Simulation summary

According to DFT (PBE), ZrOS (space group P213) has a ν (Hill average) of 0.324, a longitudinal wave velocity of the polycrystalline aggregate of 6.417 km/s, an isotropic aggregate V_S of 3.276 km/s and an elastic Debye temperature θ_D of 435.6 K.